Formula	Space group	System	Theory	Remark	Result
Si-decorated Σ7 twist boundary on (111) in face-centered cubic Cu	-	replacing Cu, 0.86 solute atoms per nm²	PBEsol + Landauer transport	the same calculation in r2SCAN missed its lab check on pure metals' clean boundaries; the solute changed the boundary's structure; may not be converged	additional specific resistance due to the solute 0 fΩ m²; resistance-area product 0.106 fΩ m²; electron reflection coefficient R (mean) 10.6 %; conductance per area from the Landauer formula 0.9970 ×10¹⁵ S/m²
HfZrO4	No. 7	W–Y complex (W_Hf–Y_Zr), ordered alloy, lowest-energy configuration for each charge state	DD-r²SCAN	the supercell may bias an open shell's anisotropy; not checked against measurements	biaxial strain coefficient of the formation energy, (001) plane, tensile strain positive, charge state q = 0 -35 meV/%; strain derivative of the defect formation energy under uniaxial tension along [100], charge state 0 -2 meV/%
layered hexagonal BeO doped with 4.17 cat% Zn, held flat	-	cell and ions relaxed to zero stress, single Be46Zn2O48 SQS cell	DFT (r2SCAN)	not checked against measurements	energy referenced to the wurtzite polymorph 261.5 meV per formula unit
Hf0.25Zr0.75O2:Si (Pca2₁, Si on 3.12% of cation sites)	-	cell and ions relaxed to zero stress, single Zr24Hf7SiO64 SQS cell	r²SCAN+rVV10	-	ECN of Si 5.1; average bond length of Si 1.805 angstrom; ECN of Zr 6.6; average bond length of Zr 2.140 angstrom; ECN of Hf 6.6; average bond length of Hf 2.122 angstrom
isolated Hf(ads) at step B (triangular microfacet) of Ru(0001)	-	-	transition-state theory on PBEsol	the same calculation in r2SCAN+rVV10 missed its lab check on barriers; the search for paths was incomplete; a saddle lies slightly off the traced path	rate constant k(25 °C) per path for descent of the step by hopping 1.2e-06 s⁻¹; rate constant k(100 °C) per path for descent of the step by hopping 0.0054 s⁻¹; rate constant k(250 °C) per path for descent of the step by hopping 79 s⁻¹; rate constant k(400 °C) per path for descent of the step by hopping 16000 s⁻¹
reaction EtCpH* → (EtCp)* + H* on Ni/Si-terminated NiSi(111) precovered with 1.9 (EtCp) per nm²	-	1.54 nm² cell, EtCpH: 1-ethylcyclopentadiene	rev-vdW-DF2	this method missed its lab check on clean surfaces' barriers	activation energy from the adsorbed reactant 0.56 eV; reverse Ea relative to isolated adsorbed products 1.15 eV
wurtzite AlN	No. 186	S–Zn complex (S_N–Zn_Al), charge +1, spin 1/2, about Cs symmetry, nucleus: N with 3 Al at 1.91 Å and 1 Zn at 2.14 Å, with the most spin	r²SCAN on HSE06 geometries	in a test radical the isotropic part was over 25% off the all-electron value	a_iso(¹⁴N) 29.0 MHz; ¹⁴N dipolar HFCC A_dip (A∥ = A_iso + 2A_dip) 24.1 MHz
am-SiO2 with a surface concentration of 4.1 Si-CH3 moieties per nm²	-	O atom (in C12H28HfO4; bonded to C and Hf, and to Si of the surface) of reacted Hf(OiPr)4 (split into C9H21HfO3 (on O) and C3H7O (on Si)), surface coverage 0.34 nm⁻²	r²SCAN on r²SCAN+rVV10 geometries	one small patch, and a learned potential made the glass; other products may be lower	Bader effective charge of oxygen in the ground state -1.39 e; final-state Bader charge of O, including the core-hole charge -0.80 e; ΔN_Bader of the adsorbate (core-hole state minus ground state, overestimates charge transfer) 0.16
gaseous CuF(hfac)	-	name: fluoro(hexafluoroacetylacetonato)copper	ωB97X-D3(BJ)	-	Cu(center)–F(ligand) distance 1.748 angstrom; min. Cu-O distance (centre to ligand) 1.868 angstrom; longest centre–ligand distance r_max(Cu–O) 1.920 angstrom; θ_min(F–Cu–O) 110 °; largest F–Cu–O bond angle 155 °; angle between two Cu–O bonds 95 °
tetragonal GeO2	-	Cr-for-Ge substitution, charge -1, spin 3/2, about D2h symmetry, nucleus: Cr with 6 O at 1.94 to 1.97 Å, part of the defect and with the most spin	hybrid DFT (HSE06)	transition-metal guests' couplings missed their lab check; the orbital term is left out, and may be large	⁵³Cr isotropic hyperfine parameter a 30.2 MHz; b(⁵³Cr) (hyperfine convention A∥ = a_iso + 2b) 0.98 MHz
Sc2O3 in the amorphous state	-	one Ar atom	transition-state theory on rev-vdW-DF2 on r²SCAN+rVV10 geometries	not checked against measurements; a learned potential made the glass; uncertain by an order of magnitude or more; a real film may be far more permeable; in some cells a lower path may be missing, or what the saddle joins is unconfirmed, or the top is approximate, as no saddle converged, or the gas only turns or shifts at the saddle	log10 of the permeation coefficient in mol/(m·s·Pa) (low-pressure limit, 25 °C, median of 5 cells) -97.2; log10 of the permeation coefficient in mol/(m·s·Pa) (low-pressure limit, 200 °C, median of 5 cells) -66.6; log10 of the permeation coefficient in mol/(m·s·Pa) (low-pressure limit, 400 °C, median of 5 cells) -51.1
interstitially incorporated Li in amorphous HfO2	-	charge +1 e, most stable site in each amorphous cell, cell-averaged	DFT (r2SCAN)	this method missed its lab check; a learned potential made the glass	nearest-neighbour distance from Li 1.89 angstrom
second intermediate in the aqueous cleavage of the Si-O bond of SiF3-OH by H3PO4 with H3O⁺	-	3 further explicit waters, etchant at 1 mol/L, its parts already together, associative path; at this point: adduct	B3LYP-D4/C-PCM	-	d(Si–O) for the bond to the leaving group 1.813 angstrom
RuAl	No. 221	La-for-Al substitution	optB86b-vdW on r²SCAN geometries	not checked against measurements	dissolution energy of La with elemental bulk La and Al as reference states 2.68 eV
TiSi	No. 62	solute Be atoms, element-rich limits at μi = μi(pure element) or where a vacancy formation energy reaches zero, other compounds neglected	PBEsol on r²SCAN geometries	not checked against measurements	Q_int (equilibrium, Ti-rich, from the most stable site) 4.88 eV; Q_int (equilibrium, Si-rich, from the most stable site) 3.17 eV
Ge(100)-(2×1), with one SH and one H on each dimer, and every SH on the same side of the row	-	etch step (*Ge)2(*GeH)Ge(SH) + H2O(g) → (*Ge)(*GeH)Ge(OH)(SH) + *GeH (H2O breaking the Ge-Ge back bond), at a site where one Ge atom starts bonded to S at 2.26, Ge at 2.45, Ge at 2.46, Ge at 2.50 Å, 1.28 nm² cell	r²SCAN+rVV10	-	interatomic Ge-O distance in the activated complex (bond made by the reaction) 1.90 angstrom; interatomic Ge-H distance in the activated complex (bond made by the reaction) 1.76 angstrom; O-H separation at the saddle point (bond broken in the reaction) 1.26 angstrom; Ge–Ge distance at the saddle point, bond broken by the reaction 3.53 angstrom; lower bound on the imaginary frequency of the transition state 826 cm-1
substitutional Hf_Si near the interface of HfO2 with an Si(001) substrate	-	1.3 Å into the Si from interface 2, the lower (001) face of Si against HfO2, at a site bonded to 4 Si	TASK	one site in one model; includes a wider rearrangement of the stack; not converged with the cell's size; its depth differs with its charge	effective correlation energy U for defect charge q = +1 -1.15 eV
decomposition of AlH(CH3)2* to Al(CH3)2* + H* over Al/Sc-terminated Al3Sc(111) in the presence of coadsorbed N(CH3)2 (4.3 nm⁻²)	-	in-plane cell area 1.16 nm²	rev-vdW-DF2	this method missed its lab check on clean surfaces' barriers; it binds differently on the clean surface	ΔETS relative to the clean surface (gas-phase reference for both) 0.27 eV
zincblende SiGe	No. 216	Mn-for-Si substitution, ordered alloy, q = 0, S = 3/2, approximately C_3v symmetry	PBEsol on HSE06 geometries	may be spin-contaminated; sensitive to the k-mesh	total germanium spin population -0.48 electrons; total manganese spin population 3.69 electrons; total silicon spin population -0.21 electrons
Si2CN4	No. 41	Au-for-Si substitution	DD-RSH-CAM	spin-orbit coupling matters here, and is left out; less sure for a partly filled d or f shell	(1−/2−) CTL above the VBM 3.38 eV; (1−/2−) CTL below the CBM 4.08 eV; (2−/3−) CTL above the VBM 4.81 eV; (2−/3−) CTL below the CBM 2.65 eV
sphalerite (ZnS)	-	Pd interstitial	r²SCAN with HSE06 band edges	a lower state may be missing; less sure for a partly filled d or f shell; the host's gap may be too narrow	(1+/0) CTL above the VBM 0.93 eV; (1+/0) CTL below the CBM 2.45 eV
4H-SiC(0001) surface with each topmost Si atom terminated by one H atom	-	etch step (*C)Si(OH)3 + H2O(g) → *CH + Si(OH)4(g) (H2O breaking the last Si-C back bond; once the site has reacted with 2 H2O), simulation cell of 0.98 nm²	HSE06-D3(BJ)//r²SCAN+rVV10 with a ωB97M-V cluster correction	r2SCAN+rVV10 missed its lab check on barriers; may include the relief of strain in an etched pit; on the hexagonally stacked one of this polytype's two terraces	activation energy of the reverse reaction starting from the adsorbed products 4.42 eV
wurtzite ZnO	P63mc	Mn on Zn's site, charge 0, spin 5/2, about C3v symmetry, nucleus: O with 4 Zn at 1.97 to 1.99 Å, 3.21 Å from the atom with the most spin	PBEsol on HSE06 geometries	-	¹⁷O hyperfine coupling (Axx + Ayy + Azz)/3 -0.96 MHz; electron–nuclear dipolar coupling constant T for ¹⁷O (A∥ = A_iso + 2T) -0.39 MHz; quadrupolar coupling constant χ of oxygen-17 0.17 MHz; spin-up minus spin-down electron count in the atom's Voronoi cell 0.007 electrons
monoclinic HfO2	-	Sc–W complex (Sc_Hf–W_Hf), charge +2, spin 1/2, about C1 symmetry, nucleus: O with 3 Hf at 2.03 to 2.16 Å, 2.75 Å from the atom with the most spin	PBEsol on HSE06 geometries	-	¹⁷O hyperfine coupling (Axx + Ayy + Azz)/3 -5.05 MHz; electron–nuclear dipolar coupling constant T for ¹⁷O (A∥ = A_iso + 2T) -13.6 MHz; quadrupolar coupling constant χ of oxygen-17 -1.41 MHz; spin-up minus spin-down electron count in the atom's Voronoi cell 0.087 electrons
the reaction Rh(CH2CHCHCH2)(Cp)* → Rh(CH2CHCHCH2)* + (Cp)* on Rh(111)	-	-	harmonic transition-state theory on r²SCAN+rVV10//rev-vdW-DF2	the same calculation in rev-vdW-DF2 missed its lab check on barriers; an adsorbate's ring lies on the surface, and has nearly left its metal; the saddle has no imaginary mode on a rigid slab; the slab's lower magnetic state isn't used	log10 of the rate constant of the forward reaction in s⁻¹ at 200 °C 12.3; log10 of the rate constant of the forward reaction in s⁻¹ at 300 °C 12.3; log10 of the rate constant of the forward reaction in s⁻¹ at 400 °C 12.3
hydrogenated amorphous silicon carbonitride (SiCN:H) with 21% H (modelled as Si46N32C26H28)	-	reaction Si-N + H2 → Si-H + H-N of one molecule with one Si-N bond, at one 1.79 Å bond picked as typical, with the attacked Si bonded to 4 N, and the leaving N to 3 Si at angles of 115° and 124° to the bond	rev-vdW-DF2 on r²SCAN+rVV10 geometries	the same calculation in r2SCAN+rVV10 missed its lab check on reaction energies; the glass is a bond-switching model; this glass's gap and easiest reactions may be those of defects	E(product) − E(empty glass) − E(free molecule) 1.56 eV
interstitially incorporated Ni in amorphous Al2SiO5	-	in charge state +1, mean value across supercells	r²SCAN+rVV10 on r²SCAN geometries	not checked against measurements; a learned potential made the glass	effective migration barrier over 10 Å, measured from the lowest site 1.44 eV
AuAl2	No. 225	vacancy-mediated K diffusion, at an Al lattice site with a paired Al vacancy, rich limits bounded by the pure elements or by spontaneously forming vacancies, no competing compounds included	PBEsol on r²SCAN geometries	the same calculation in r2SCAN missed its lab check; may not be converged with the cell's size; diffusion in real samples may be far faster	Au-rich activation energy for diffusion via equilibrium vacancies 1.05 eV; Al-rich activation energy for diffusion via equilibrium vacancies 1.73 eV
SiO2 on a 4H-SiC(1-100) substrate	-	Si atom (bonded to 4 O at 1.57 to 1.71 Å; 3.2 Å from the defect's centre; 2.0 Å into the amorphous SiO2 from the interface) at a Si dangling bond (backed by three C) (charge +1; 0.6 Å into the 4H-SiC from the interface) in a stack	r²SCAN ΔSCF on HSE06 geometries	atoms' shifts narrowly missed their lab check; one small model of the interface; the frozen core made Si's shifts 12% too large in test molecules; includes this model's interface dipole	Si 2p XPS chemical shift from the mean binding energy in the defect-free 4H-SiC interior 3.27 eV
gas-phase ligand-exchange reaction Pt(CH2CHCH2)2 + AlH3 → PtH(CH2CHCH2) + AlH2(CH2CHCH2)	-	-	PW6B95-D3(BJ)//ωB97X-D3(BJ)	not checked against measurements; a lower saddle may exist	298 K enthalpy of the transition structure for elementary step 1 of 2 on the singlet PES relative to infinitely separated reactants -53.4 kJ mol⁻¹
Be-doped 4H-SiC (P6₃mc, 3.0×10²¹ cm⁻³, 6.25% of C sites substituted)	-	r2SCAN cell dimensions of the dopant-free crystal, periodic neutral dopants, k site 4-fold coordinated by Si, local point group 3m, spin-orbit effects excluded	HSE06 on r²SCAN geometries	not checked against measurements; another form is close in energy, and other methods may prefer it; the conduction band edge is ill-defined	doping-induced shift of the lowest level of the split conduction band edge (minority spin) -0.033 eV; spectral weight of the lowest level of the split conduction band edge (minority spin) 46 %; minority-spin CB edge shift (doped − undoped), second-lowest split level 0.434 eV; spectral weight of the second-lowest CBM-derived level (minority spin) 27 %; shift upon doping of the third-lowest split CB-edge level, spin-minority 0.522 eV; spectral weight of the third-lowest component of the split conduction band edge, spin minority 20 %
corundum (Al2O3)	-	Fe interstitial, spin magnetic moments of 3 and 2 μB in charge states +1 and 0, respectively	DFT (r2SCAN)	such barriers missed their lab check, and real ones can be far lower	electron capture barrier from Marcus theory (initial charge state +1) 0.02 eV